{"formula": "Al2MgO4 spinel", "case": "Co interstitial, dopant-favourable growth limit, μ_Co − μ_Co(elemental) = 0 eV", "xc": "r2SCAN with HSE06 band edges", "remark": "a lower state may be missing; not checked against measurements", "formation energy E_f of the defect with charge +2 for a Fermi level at the top of the valence band [eV]": -2.48, "formation energy E_f of the defect with charge +1 for a Fermi level at the top of the valence band [eV]": 1.33, "formation energy E_f of the defect with charge 0 for a Fermi level at the top of the valence band [eV]": 7.38, "formation energy E_f of the defect with charge -1 for a Fermi level at the top of the valence band [eV]": 13.98, "E_form (EF at midgap) [eV]": 4.71}
{"formula": "CO2* → CO* + O* on Rh(111) with 9.9 × 10¹⁴ O atoms/cm² present beforehand", "case": "supercell area of 1.01 nm²", "xc": "harmonic transition-state theory on optB88-vdW//rev-vdW-DF2", "remark": "the same calculation in rev-vdW-DF2 missed its lab check on clean surfaces' barriers; the layer rearranges into a higher form than its reference, and a lower one may exist; the search may have missed a lower arrangement of the layer", "common logarithm of the rate constant of the back reaction in s⁻¹ per site, at 300 °C and unit coverages": 3.2}